Computed values

compound & space group & system & functional & remark & result \\
\hline
Zr4Si2CN & P-3m1 & - & HISS & without LO-TO splitting & highest zone-center phonon frequency 592 cm-1 \\
Ag$_2$ZnSn & Cmmm & - & r2SCAN meta-GGA & - & density 8.851 g/cm³; mean distance to the nearest neighbour 2.905 Å; lattice constant a 5.810 Å; lattice constant b 8.605 Å; lattice constant c 3.000 Å; mean distance from the Sn site to its 12 nearest neighbours 2.983 Å \\
SnS$_2$ & Pbcn & - & r2SCAN meta-GGA & - & lowest optical phonon at the zone centre (negative if imaginary) 51.35 cm⁻¹ \\
La2GaSi2 & P4/mbm & on the lattice of Y2GaSi2 & LDA (VWN) & - & density of states within about 0.2 eV of the Fermi level 0.465 states/eV per atom \\
K$_2$SnWO$_6$ & Fm$\bar{3}$m & - & DFT (PBEsol) & - & calculated band gap 2.83 eV \\
Al2SiGeTe6 & Cm & - & optB86b-vdW & doubtful & mean electron effective mass 0.40 m_e \\
VPd$_2$Cu & P4/mmm & - & DFT (PBEsol) & - & density 10.20 g/cm³; mean distance to the nearest neighbour 2.638 Å; lattice constant a 2.713 Å; lattice constant c 7.243 Å; mean distance from the Cu site to its 12 nearest neighbours 2.663 Å \\
Ni3In & P63/mmc & +3% biaxial strain in the (11-20) plane & N12 & - & density of states within about 0.2 eV of the Fermi level 1.328 states/eV per atom; spin polarisation near the Fermi level -20.87 %; largest spin moment on one atom 0.106 μB; energy relative to the unstrained cell 15.63 meV/atom; mean in-plane stress, positive in tension 6.821 GPa \\
Mg$_2$HfO$_4$ & Fd$\bar{3}$m & pressure: 12 GPa & r2SCAN meta-GGA & - & lowest optical phonon at the zone centre (negative if imaginary) 134.5 cm⁻¹; mean lattice thermal conductivity at 300 K 23.92 W/(m K); mean lattice thermal conductivity at 300 K with a single isotope of each element 24.43 W/(m K) \\
Sr$_3$AsP & Pmmn & - & DFT (PBEsol) & - & volume 31.2 Å³/atom \\
Ga$_3$AlN$_2$Sb$_2$ & Pmm2 & - & r2SCAN meta-GGA & - & density of states within about 0.2 eV of the Fermi level 0.252 states/eV per atom \\
YMgZnAl & F$\bar{4}$3m & pressure: 1.5 GPa & MACE-MPA-0 (machine-learned potential) & without LO-TO splitting & highest zone-center phonon frequency 248 cm-1 \\